When the reactant complex of the gas-phase abstraction SnCl2 + CH3 → SnCl + CH3Cl (doublet) is calculated with ωB97X-D3(BJ), the Sn–Cl distance (bond broken in the reaction) is 2.33 Å, the Mayer bond order of the Sn–Cl bond broken in the reaction is 0.97, the r(C–Cl) for the bond made in the reaction is 3.57 Å and the Mayer bond index of the C-Cl bond that the reaction creates is 0.03.
When the product complex (PC) for the ligand exchange SnH3Cl(g) + AlH3(g) → SnH4(g) + AlH2Cl(g) (spin multiplicity 1) is calculated with ωB97X-D3(BJ), the Sn–Cl distance (bond broken in the reaction) is 3.39 Å, the Mayer bond order of the Sn–Cl bond broken in the reaction is 0.07, the Al–H distance (bond broken in the reaction) is 1.90 Å, the Mayer bond order of the Al–H bond broken in the reaction is 0.25, the r(Sn–H) for the bond made in the reaction is 1.75 Å and the Mayer bond index of the Sn-H bond that the reaction creates is 0.68.
When the gas-phase TS for protolytic formation of SnBrCl3 from SnCl4 and HBr with release of HCl (singlet PES) is calculated with ωB97X-D3(BJ), the breaking Sn–Cl bond length is 2.51 Å, the Sn-Cl Mayer bond order (breaking bond) is 0.62, the breaking H–Br bond length is 1.73 Å, the H-Br Mayer bond order (breaking bond) is 0.42, the distance between the Sn and Br atoms of the bond being made is 2.69 Å and the Mayer bond order of the developing tin–bromine bond is 0.64.